Calculated properties

RPBE//rev-vdW-DF2 predicts that the reaction Ru(Me-amd)2(CO)2* → Ru(Me-amd)(CO)2* + Me-amd* on Al-terminated RuAl(100) precovered with 13.6 H per nm² (1.61 nm² cell, Me-amd: N,N'-dimethylacetamidinate) (remark: the barrier may be far too high, as the path may not begin at the reactant's lowest pose; DFT didn't follow the whole path) has an activation energy from the adsorbed reactant of 0.98 eV.
r2SCAN+rVV10//rev-vdW-DF2 predicts that NiCp(NO) adsorbed on Al-terminated NiAl(100) (remark: the same calculation in rev-vdW-DF2 missed its lab check on binding energies; an adsorbate's ring lies on the surface, and has nearly left its metal) has a harmonic free energy of adsorption at 10 Pa and 200 °C of -2.89 eV, a harmonic free energy of adsorption at 10 Pa and 300 °C of -2.60 eV and a harmonic free energy of adsorption at 10 Pa and 400 °C of -2.31 eV.